DFT results

Within DFT-r2SCAN, hexagonal Cr4 Mo1 N5 (space group P-6m2) is found to have a density of electronic states g(E) within roughly 0.2 eV on either side of the Fermi level of 0.686 states/eV per atom. cubic vanadium nitride (space group Fm-3m) was studied in LAK, where its density of electronic states g(E) within roughly 0.2 eV on either side of the Fermi level equals 0.831 states/eV per atom and its Fermi-surface average of v_F equals 4.294 10⁵ m/s. tetragonal Ag1 Ga2 Hf1 (space group P4/mmm) (biaxially strained by +1.5% in the (001) plane) was studied in DFT-PBEsol, where its density of electronic states g(E) within roughly 0.2 eV on either side of the Fermi level equals 0.333 states/eV per atom and its Fermi-surface average of v_F equals 6.927 10⁵ m/s. rhombohedral Al2 Co4 Nb1 Ti1 (space group R-3m) was studied in DFT-PBE, where its density of electronic states g(E) within roughly 0.2 eV on either side of the Fermi level equals 0.443 states/eV per atom, its spin polarization ratio near the Fermi energy equals 93.25 % and its largest local spin magnetic moment μ_spin equals 0.886 Bohr magnetons. Within DFT-PBEsol, hexagonal C1 K6 O1 (space group P-6m2) is found to have a density of electronic states g(E) within roughly 0.2 eV on either side of the Fermi level of 0.528 states/eV per atom. Within DFT-PBE, rhombohedral Ce1 Zr1 (space group R-3m) (+1.5% biaxial (0001) strain at constant perpendicular cell length) is found to have a density of electronic states g(E) within roughly 0.2 eV on either side of the Fermi level of 2.651 states/eV per atom, a Fermi-surface average of v_F of 2.354 10⁵ m/s, a ΔE vs. the undeformed cell of 4.140 meV atom⁻¹ and a mean in-plane stress (negative in compression) of 1.991 GPa. Within DFT (LDA), NaSnHBr2 (space group P4/mmm) is found to have a density of electronic states g(E) within roughly 0.2 eV on either side of the Fermi level of 0.173 states/eV per atom. rhombohedral ordered TiTa0.5Nb0.5N2 (space group R3m) was studied in DFT-PBEsol, where its density of electronic states g(E) within roughly 0.2 eV on either side of the Fermi level equals 0.427 states/eV per atom. Within DFT-PBEsol, orthorhombic Nb1 Ti1 (space group Cmmm) (+3% biaxial (010) strain at constant perpendicular cell length) is found to have a density of electronic states g(E) within roughly 0.2 eV on either side of the Fermi level of 1.868 states/eV per atom, a Fermi-surface average of v_F of 3.334 10⁵ m/s, a ΔE vs. the undeformed cell of 29.55 meV atom⁻¹ and a mean in-plane stress (negative in compression) of 8.609 GPa. Within SCAN, tetragonal Cs1 P2 V2 (space group I4/mmm) is found to have a density of electronic states g(E) within roughly 0.2 eV on either side of the Fermi level of 0.777 states/eV per atom. TaNiSi2 (space group P4/mmm) was studied in DFT-PBEsol, where its density of electronic states g(E) within roughly 0.2 eV on either side of the Fermi level equals 0.617 states/eV per atom and its Fermi-surface average of v_F equals 4.019 10⁵ m/s. Within DFT-PBEsol, CaCu5-type lanthanum pentanickel (biaxially strained by +1.6% in the (0001) plane) is found to have a density of electronic states g(E) within roughly 0.2 eV on either side of the Fermi level of 1.049 states/eV per atom, a spin polarization ratio near the Fermi energy of -25.74 %, a largest local spin magnetic moment μ_spin of 0.340 Bohr magnetons, a ΔE vs. the undeformed cell of 5.638 meV atom⁻¹ and a mean in-plane stress (negative in compression) of 4.110 GPa. Within DFT-PBEsol, cubic C1 Li1 Ni3 (space group Pm-3m) is found to have a density of electronic states g(E) within roughly 0.2 eV on either side of the Fermi level of 0.866 states/eV per atom, a spin polarization ratio near the Fermi energy of 21.52 % and a largest local spin magnetic moment μ_spin of 0.176 Bohr magnetons. cubic C1 Pt1 Si1 (space group F-43m) was studied in DFT (LDA), where its density of electronic states g(E) within roughly 0.2 eV on either side of the Fermi level equals 0.433 states/eV per atom and its Fermi-surface average of v_F equals 5.547 10⁵ m/s. trigonal As4 B1 Ga2 In1 (space group P3m1) was studied in DFT-PBE, where its density of electronic states g(E) within roughly 0.2 eV on either side of the Fermi level equals 0.050 states/eV per atom. Within DFT-PBE, rock-salt niobium carbide is found to have a density of electronic states g(E) within roughly 0.2 eV on either side of the Fermi level of 0.373 states/eV per atom and a Fermi-surface average of v_F of 7.989 10⁵ m/s.